Calculated properties

[r²SCAN+rVV10] TiSCl (space group Pmmn, No. 59): incompressibility = 32 GPa
[r2SCAN] Fe15Mn2Sm2 (space group R-3m, No. 166): mean atomic volume = 14 Å3/atom